Crystal  Symmetry  Case  Theory  Result  measured
MgGeO2  P4mm  -  rev-vdW-DF2  density 3.444 g/cm³; mean distance to the nearest neighbour 2.001 Å; lattice constant a 3.774 Å; lattice constant c 4.364 Å; mean distance from the Mg site to its 4 nearest neighbours 1.968 Å  -
BaSnO2Cl2  P4mm  -  DFT (PBEsol)  density 5.056 g/cm³; mean distance to the nearest neighbour 2.523 Å; lattice constant a 3.908 Å; lattice constant c 7.720 Å; mean distance from the Sn site to its 4 nearest neighbours 2.084 Å  -
In3AlB2N6  Amm2  -  rev-vdW-DF2  density 4.332 g/cm³; mean distance to the nearest neighbour 1.773 Å; lattice constant a 6.069 Å; lattice constant b 2.927 Å; lattice constant c 20.59 Å; mean distance from the In site to its 3 nearest neighbours 2.030 Å  -
SiGe2P4  P21/m  -  DFT (PBEsol)  density 3.146 g/cm³; mean distance to the nearest neighbour 2.288 Å; lattice constant a 9.758 Å; lattice constant b 3.762 Å; lattice constant c 9.773 Å; β of the conventional cell 119.0 °  -
TlPbI3  Pm-3m  -  DFT (PBEsol)  density 5.618 g/cm³; mean distance to the nearest neighbour 3.337 Å; lattice constant a 6.164 Å; mean distance from the Tl site to its 12 nearest neighbours 4.359 Å  TlPbI3 (perovskite-like): density = 6.6 g/cm³
rock-salt TiN  Fm-3m  +1.5% uniaxial strain along [001]  DFT (PBEsol)  density 5.474 g/cm³; mean distance to the nearest neighbour 2.097 Å; shortest distance from Ti to its first shell of neighbours 2.097 Å; longest distance from Ti to its first shell of neighbours 2.133 Å; mean transverse strain -0.218 %  unstrained TiN (cubic (fcc), Fm-3m): density = 5.4 g/cm³
InAuO2  P4/mmm  -  r²SCAN+D3(BJ)  density 9.739 g/cm³; mean distance to the nearest neighbour 2.214 Å; lattice constant a 4.112 Å; lattice constant c 3.466 Å; mean distance from the In site to its 4 nearest neighbours 2.056 Å  -
AlScGa2O6  P4/mmm  -  DFT (PBEsol)  density 4.481 g/cm³; mean distance to the nearest neighbour 1.990 Å; lattice constant a 3.816 Å; lattice constant c 7.820 Å; mean distance from the Ga site to its 12 nearest neighbours 2.734 Å  -